Simulation summary

Within rev-vdW-DF2, an ordered monolayer of the thiol C11H24OS (R-SH → RS* + H*, R = 11-hydroxyundecyl, H* on a surface anion) on unmodified HfO2(-111) in the monoclinic phase (4.58 molecules per square nanometre, with 2 in the computational cell) (remark: this kind of calculation missed its lab check; such changes were mostly too negative; protons moved, so the layer isn't quite the equation's product) is found to have a Φ_coated − Φ_uncoated (step in E_vac at zero band bending) of 0.51 eV.